We ran AM05 on a sheet of ordered AsSbS₁.₅TeSe₀.₅ (remark: doubtful) and found that its VBM depth below vacuum is 4.78 eV.
When a sheet of SnS₂ is calculated with DFT-HSE06, the VBM depth below vacuum is 7.42 eV.
We ran DFT-PBE on a sheet of PtS₂ and found that its VBM depth below vacuum is 6.36 eV.
When a sheet of Hf₃S₄Se₂ is calculated with DFT-HSE06, the VBM depth below vacuum is 6.40 eV.
We ran DFT-r2SCAN on a sheet of ordered W₀.₅Mo₀.₅S₂ (+0.75% equibiaxial in-plane strain) and found that its VBM depth below vacuum is 5.99 eV.
We ran PBEsol+D4 on a sheet of GaHO₂ and found that its VBM depth below vacuum is 5.74 eV.
We ran DFT (LDA) on a sheet of ordered GaTe₀.₅Se₀.₅ (uniaxial strain ε_xx = +4.5%, x ∥ shortest lattice vector) (remark: doubtful) and found that its VBM depth below vacuum is 5.70 eV.
When a sheet of WTe₂ is calculated with DFT-PBE, the VBM depth below vacuum is 4.71 eV.
When a sheet of MgPb2O3 is calculated with DFT (LDA), the VBM depth below vacuum is 4.86 eV.
We ran TPSS on a sheet of CdO (in the SnO lattice) and found that its VBM depth below vacuum is 5.23 eV.
We ran DFT-HSE06 on a sheet of CuSbBr4 and found that its VBM depth below vacuum is 5.95 eV.
We ran DFT-PBE on a sheet of SnPtTe₄ and found that its VBM depth below vacuum is 4.80 eV.
We ran DFT-PBEsol on a sheet of Mo₃SSe₅ (remark: doubtful) and found that its VBM depth below vacuum is 5.27 eV.
When a sheet of ZrS₂ (in the SnS₂ lattice) is calculated with WC, the VBM depth below vacuum is 6.42 eV.
We ran DFT-PBEsol on a sheet of AsI₃ (+2% equibiaxial in-plane strain) and found that its VBM depth below vacuum is 6.25 eV.
When a sheet of B₂PN (+3% equibiaxial in-plane strain) is calculated with HSE03, the VBM depth below vacuum is 5.61 eV.
We ran DFT-PBEsol on a sheet of ordered GaTe₀.₅Se₀.₂₅S₀.₂₅ (uniaxial strain ε_xx = -1%, x ∥ shortest lattice vector) (remark: doubtful) and found that its VBM depth below vacuum is 5.44 eV.
When a sheet of Pb3GeSSe2Te is calculated with DFT-PBE (remark: doubtful), the VBM depth below vacuum is 4.61 eV.
We ran DFT (LDA) on a sheet of InS and found that its VBM depth below vacuum is 6.59 eV.
We ran SCAN on a sheet of Pt₃TeSSe₄ (uniaxial strain ε_xx = -0.8%, x ∥ shortest lattice vector) (remark: doubtful) and found that its VBM depth below vacuum is 5.79 eV.
When a sheet of MgI₂ is calculated with vdW-DF-cx, the VBM depth below vacuum is 6.25 eV.
When a sheet of NiClI (+1% biaxial strain in its plane) is calculated with DFT-r2SCAN (remark: doubtful), the VBM depth below vacuum is 6.33 eV.
We ran DFT-PBE on a sheet of GaTe (+3% equibiaxial in-plane strain) and found that its VBM depth below vacuum is 5.19 eV.
When a sheet of In2SeS is calculated with DFT-PBE (remark: doubtful), the VBM depth below vacuum is 6.04 eV.